Computed values

HfTi2O (Cmmm), (100) slab, 9.2 Å thick film; r2SCAN+D3(BJ); surface energy: 2.38 J/m2
MoIr6Rh (P-6m2), neutral V_Ir (site 2 of 2), 24-atom cell, μ_i = μ_i(pure element); r2SCAN+D3(BJ)-ATM; defect formation energy: 1.94 eV
Rh4Pt5Zn (P4/mmm), (110) slab, 5.8 Å thick film; DFT-PBEsol; density of states within about 0.2 eV of the Fermi level: 1.585 states/eV per atom
Al2O3 (Pbcn), Pb_Al, 1 out of 16; DD-r2SCANH (remark: doubtful: differences from other cells or methods may come from unequal k-meshes, smearings or other settings); largest spin moment on one atom: 0.242 μB
PdAuIn2 (P4/mmm), (110) surface, 4.7 Å film; DFT-HSE06; calculated band gap: 0.00 eV
CaHfIr (P4/nmm), (100) slab, 6.7 Å thick film; DFT-PBEsol; work function: 3.56 eV
K3Cl2I (P-3m1); DFT-r2SCAN; hole mass (harmonic mean over directions): 1.322 m_e
MgTiO3 (P-1), (100) slab, 10.0 Å thick film; DFT-PBEsol; surface energy: 0.82 J/m2
Y2IrNi (P21/m); DFT-HSE06; density of states within about 0.2 eV of the Fermi level: 0.421 states/eV per atom
FeCo4Ge (C2/m), (100) slab, 14.9 Å thick film; PBEsol+DMFT; largest lasting moment of a d shell in the paramagnet: 1.726 μB; largest instantaneous moment of a d shell: 2.309 μB; mass enhancement of the quasiparticles: 2.465
KIrS2 (P-3m1), (11-20) surface, 3.7 Å film; DFT-r2SCAN; surface energy: 0.73 J/m2
Sc3Ir2In3 (P-62m), (10-10) surface, 6.4 Å film; DFT-PBEsol; surface energy: 1.71 J/m2
Ti8Sn (I4/mmm), neutral Sn-on-Ti antisite (next to 1 Sn and 11 Ti), 27-atom cell, Ti-rich; PET-MAD-S 1.6 (machine-learned potential); defect formation energy: 0.29 eV
In8P4As3Sb (P3m1), neutral In_P (site 4 of 4), 48-atom simulation cell; N12; calculated gap between filled and empty levels: 0.000 eV
SrSbO2Cl (P21/m), (010) slab, 8.3 Å thick film; r2SCAN+rVV10; electron affinity: 2.08 eV
In3AlGa2As3Sb3 (P31m); DFT-PBEsol; bulk modulus: 54 GPa
WC-type NbN, Cd_Nb, 1 out of 18; DFT-HSE06; density of states within about 0.4 eV of the Fermi level: 0.138 states/eV per atom
B5N3PAs (Imm2), Si_P, 1 out of 5; DFT-PBEsol; calculated gap between filled and empty levels: 0.000 eV
Cs2PbBr4 (C2/m), (100) surface, 18.7 Å film; TASK; electron affinity: 1.36 eV
ScTeI (P3m1), neutral Te vacancy, 27-atom cell; r2SCAN+D3(BJ); net spin moment of the cell: 2 μB; largest spin moment on one atom: 0.281 μB
LaRh2 (P63/mmc), (10-10) slab, 13.9 Å thick film; DFT-PBEsol; work function: 2.83 eV
InSbSe3 (P3m1), atomically thin sheet, 2L; DFT (LDA) (remark: doubtful); electron affinity: 4.53 eV
SrLa7 (Immm), (100) slab, 9.2 Å thick film; DFT-r2SCAN; mean distance to the nearest neighbour: 3.573 Å; distance between the film's outermost nuclei: 8.292 Å; shortest distance between two atoms: 3.412 Å
Pd7Cu (Fm-3m), Fe_Cu, 1 out of 4; MS-B86bl (remark: doubtful); density of states within about 0.4 eV of the Fermi level: 1.159 states/eV per atom; net spin moment of the cell: 13.67 μB
Cs2MoOCl5 (I4mm); DFT-HSE06; calculated band gap: 2.71 eV
RhCoPt2 (R-3m); DFT (LDA) (remark: doubtful: it includes the strain energy of another functional's geometry); energy of formation: 0.02 eV/atom
YGeS (P4/nmm), (101) slab, 10.3 Å thick film; DFT-HSE06; calculated band gap: 0.00 eV
Pb5S4Te (Immm); DFT-HSE06; calculated widest gap near the Fermi level: 0.625 eV; calculated gap between filled and empty levels: 0.625 eV
VPt2Pd (P4/mmm), neutral vanadium-on-Pd antisite defect, 32-atom simulation cell; vdW-DF2; density of states within about 0.4 eV of the Fermi level: 1.088 states/eV per atom; spin polarisation near the Fermi level: 53.43 %; net spin moment of the cell: 11.11 μB; largest spin moment on one atom: 1.498 μB
C54 TiSi2 (Fddd), Ni substituting for Ti, 1 in 12; r2SCAN+rVV10 (remark: doubtful: it includes the strain energy of another functional's geometry); substitution energy: 2.31 eV
TiAu4 (I4/m), (101) slab, 10.1 Å thick film; DFT-PBEsol; density of states within about 0.2 eV of the Fermi level: 0.604 states/eV per atom
Ta8Pt (Fmmm); DFT-PBEsol; energy of formation: -0.15 eV/atom